At the GAM level, a neutral Ca vacancy defect in ordered Ba0.5Ca0.5TaO3 in P4/mmm (40-atom cell) shows a density of states within about 0.4 eV of the Fermi level of 0.237 states/eV per atom.

At the GGA-PBEsol level, neutral Li at an interstitial site in Sr2YAsO6 in R-3 (30-atom cell, from the pure elements) shows a defect formation energy of 2.00 eV.

Experimentally, bulk ZnSe (F-43m) has a band gap of 2.58 eV (298 K). At the HSE level, the (010) surface of ZnSe in Pmmn (12.3 Å film) shows a calculated band gap of 2.63 eV.

At the AM05 level, a substitutional Co impurity at the Li site in LiCa2NTe in P4/mmm (1 in 6) (remark: doubtful: the moment doesn't fit the electron count, so bands are partly filled on this k-mesh) shows a calculated gap between filled and empty levels of 0.000 eV.

At the GGA-PBEsol level, a neutral C vacancy defect (site 2 of 4) in Zr6NbMoC8 in C2/m (48-atom cell) shows a density of states within about 0.4 eV of the Fermi level of 0.250 states/eV per atom.

At the r2SCAN+SOC level, a CaAu4Ag2(101) slab in I4/mmm (12.8 Å film) shows a work function of 4.63 eV.

According to GGA-PBEsol, a Mg2PdAl(0001) slab in P63/mmc (17.2 Å film) has a work function of 3.12 eV.

At the HSE level, Ti8GaC4 in I4/m shows a density of states within about 0.4 eV of the Fermi level of 0.402 states/eV per atom.

According to OFR2, CrRhNi2 in P4/mmm has a density of states within about 0.4 eV of the Fermi level of 1.191 states/eV per atom, a spin polarisation near the Fermi level of 48.18 % and a largest spin moment on one atom of 2.145 μB.

At the mBEEF level, a neutral Cu vacancy defect in ZrPtCuAl in F-43m (32-atom cell) shows a density of states within about 0.4 eV of the Fermi level of 0.417 states/eV per atom.

According to r²SCAN, a neutral P vacancy defect (next to 2 Al and 2 In) in In2AlP3 in C2221 (24-atom cell) has a mean outward shift of the defect site's first shell of neighbours of -0.106 Å and a largest shift of a host atom of 0.720 Å.

According to GGA-PBEsol, a substitutional Li impurity at the Al site in L12 TiAl3 (1 in 24) has a density of states within about 0.4 eV of the Fermi level of 0.525 states/eV per atom.